DFT results

| crystal | space group | case | functional | remark | result |
|---|---|---|---|---|---|
| BaGeS4Si | P2_1/m, No. 11 | Al substituting for Si (Al_{Si}), at the defect's most favorable μ limit | r2SCAN+rVV10 with HSE06 band edges | - | formation energy with Fermi level at valence band top (charge +1) 0.87 eV; formation energy with Fermi level at valence band top (charge 0) 1.28 eV; formation energy with Fermi level at valence band top (charge -1) 2.19 eV |
| AsO5Sb | P2_12_12_1, No. 19 | (001) surface plane, terminated by 2 O, with Sb beneath | r²SCAN | - | filled surface states above valence top 1.18 eV; tensile surface stress averaged over directions -0.6 N/m |
| Cu2InAlSe4 | I-4 | Cu on In's site, in the growth that favours it most | r2SCAN with HSE06 band edges | further charges may be stable | formation energy with Fermi level at valence band top (charge -1) 0.97 eV; formation energy with Fermi level at valence band top (charge -2) 2.30 eV |
| La2RuRh3Si4 | P-4m2 | neutral Rh vacancy, site 1c at 0.5 0.5 0.5, Rh-rich | r²SCAN | - | defect formation energy 2.65 eV |
| P4RuSi4 | P1, No. 1 | Se substituting for P (Se_{P}), Wyckoff site 1a, x = 0.34, y = 0.23, z = 0.76 | r2SCAN with HSE06 band edges | - | emission width at 300 K (hole capture at charge -1) 0.42 eV |
| CaCrO7P2 | P-1, No. 2 | (001) surface plane, O-terminated, with O beneath | r2SCAN+U | - | moment within spheres of topmost atoms (Cr) 2.98 μB |
| BaSe4SnSr | Ama2, No. 40 | (100) surface plane, terminated by half a plane of Ba, with Se beneath, from the bulk band edges | HSE06 | - | electron affinity 2.26 eV |
| ZnC6H2O4N2·2H2O | P-1 | C vacancy, site 2i at 0.09 0.88 0.38, in equilibrium with the phases into which the crystal would decompose | r2SCAN+rVV10 with HSE06 band edges | - | formation energy with Fermi level in mid gap 0.12 eV |